Calculations on Al at the Σ5 (001) twist grain boundary in fcc Ir (one solute atom per 0.74 nm²) with r²SCAN (remark: not checked against measurements) yield a free-surface segregation energy from a substitutional site in bulk Ir (negative if bound) (solute left where the cleavage finds it) of -0.28 eV.